Calculated properties

compound  space group  functional  remark  net magnetization [μ_B/atom]
Cs2 Pb1 Te4  Pnma, #62  r2SCAN+rVV10  -  0.00
Co8 Li3 Ni1 Sb5 Sn3 Ti8  R3m, #160  r2SCAN+rVV10  -  0.00
Br2 Ge1  R-3m, #166  r2SCAN+D4  -  0.00
Ca1 O11 V4  C2/m, #12  DFT (r2SCAN)  -  0.00
Al2 Ga1 Ta1  I4/mmm, #139  DFT-PBEsol  -  0.00
Ca4Ta2O9  P-3c1  DFT (r2SCAN)  -  0.00
Ge2 Rh3 Sn1  P-62m, #189  DFT (r2SCAN)  -  0.00
Ag1 Cu3 O4  P4₂/m, #84  r2SCAN+U  -  0.00
Ge1 Se2  P2₁/c, #14  r2SCAN+rVV10  -  0.00
Ba2 Hf1 Te4  Pbam, #55  r2SCAN+rVV10  -  0.00
Li2 Si1 Sr1 Te4  I-42m, #121  r2SCAN+rVV10  -  0.00
Ba4YBi2TaO12  R3  DFT (r2SCAN)  -  0.00
La2ThSc3Bi4Sb2  C2/m  DFT (r2SCAN)  -  0.00
Bi1 Lu3 O14 Ti4  R-3m, #166  r2SCAN+U  -  0.00
Cd2Si2As3P  C2  DFT (r2SCAN)  -  0.00
Bi1 Nd2  I4/mmm, #139  r2SCAN+rVV10  4f moments left out  0.26
Be2 Br2 Cs1 I4 Li1  P1, #1  r2SCAN+rVV10  -  0.00
Hg1 Mg2 Te3  Cc, #9  r2SCAN+rVV10  -  0.00
TiNbO4  P21212  r2SCAN+U  the magnetic order is undecided  0.00
Al3 As4 In1  Pmn2₁, #31  r2SCAN+rVV10  -  0.00
Re1 S4 Tc1 Tl2  R-3, #148  r2SCAN+rVV10  -  0.00
Cl2 Hg2 In4 O2 S4 Se1  Pm, #6  r2SCAN+rVV10  -  0.00
La2YWO3N3  P21  DFT (r2SCAN)  -  0.00
B2 C1 Er1 Fe2  I4/mmm, #139  DFT (r2SCAN)  4f moments left out  0.00